Ga8InZn6 (space group R-3, no. 148), (0001) surface plane, 9.4 Å thick layer
functional: HSE06
calculated band gap: 0.0 eV

RhTa8 (space group I4/mmm, no. 139)
functional: HSE06
calculated band gap: 0.0 eV

HfRhNiZn (space group I-4m2)
functional: HSE06
calculated band gap: 0.0 eV

SrH4N2 (space group I41/amd, no. 141)
functional: optB88-vdW
calculated band gap: 2.3 eV

Au3InSb2 (space group Cmcm)
functional: HSE06
calculated band gap: 0.0 eV

In6Pd2Rh (space group P-3m1, no. 164), (0001) surface plane, 10.8 Å thick layer
functional: WC
calculated band gap: 0.0 eV

LaMn2GeSi (space group I4mm), (100) surface, 4.0 Å film
functional: HSE06
calculated band gap: 0.0 eV

Sc2Ca2Sb2P (space group I4/mmm, no. 139)
functional: SG4
calculated band gap: 0.0 eV

Rh3Ru (space group P63/mmc, no. 194), (0001) surface plane, 8.6 Å thick layer
functional: HISS
calculated band gap: 0.0 eV

Cd3PbSe2Te2 (space group Amm2, no. 38)
functional: r²SCAN
calculated band gap: 1.2 eV

RhSrO6At (space group P312, no. 149), (11-20) surface plane, 5.4 Å thick layer
functional: HSE06
calculated band gap: 2.5 eV

CoZr4 (space group Ibam, no. 72), (1 1 0) surface plane, 10.9 Å thick layer
functional: HSE12s
calculated band gap: 0.0 eV

BeSnSb2, (110) film, about 11 Å thick (on the ordered crystal's own axes), with P for the outermost Sb
functional: HISS
calculated band gap: 0.6 eV

Co6TaSi6 (space group P6/mmm, no. 191)
functional: HISS
calculated band gap: 0.0 eV

SrO4Cl2 (space group Ccce), sheet, 2 layers
functional: PBEsol+D3
calculated band gap: 2.1 eV

CaFeNiAs2 (space group I-4m2), (100) surface, 6.0 Å film
functional: HSEsol
remark: not the ground state
calculated band gap: 0.0 eV